{"compound": "*COOH → *COH + *O over Rh(100)", "method": "rev-vdW-DF2", "O-C distance in the transition state (breaking bond) [Å]": 1.97, "magnitude of the transition state's imaginary frequency (rigid slab) [cm-1]": 462, "net Bader charge on the adsorbate in the transition state [e]": -0.68, "zero-point correction to the forward barrier [eV]": -0.07}
{"compound": "Cp adsorbed on Al-terminated D023-ZrAl3(110)", "method": "rev-vdW-DF2", "shortest bond from adsorbate C to surface Al [Å]": 2.23, "longest C-C bond length within the adsorbate [Å]": 1.47}
{"compound": "2H-CdS (P6₃mc) doped with I at 6.25% of the S sites (1.2×10²¹ I per cm³)", "system": "neutral dopants in a periodic supercell, undoped r2SCAN+rVV10 lattice parameters", "method": "r2SCAN", "remark": "not checked against measurements", "mean linear lattice strain if the cell were freed [%]": 1.138, "lattice strain along c if the cell were freed [%]": 1.518, "lattice strain perpendicular to c if the cell were freed [%]": 0.948, "linear lattice strain per dopant density [Å³]": 9.12, "calculated change in the band gap from the dopants' lattice strain alone [eV]": -0.095}
{"compound": "MgO", "space_group": "Fm-3m", "system": "Li on Mg's site next to Sc on Mg's site, charge +1, spin 1/2, about Cs symmetry, nucleus: Sc with 6 O at 2.06 to 2.13 Å, part of the defect, 3.6 Å from the atom with the most spin", "method": "HSE06", "remark": "not checked against measurements; HSE06, which gave the structure, may spread the hole too far", "quadrupole coupling eQVzz/h of ⁴⁵Sc [MHz]": 2.92, "field-gradient asymmetry η": 0.36}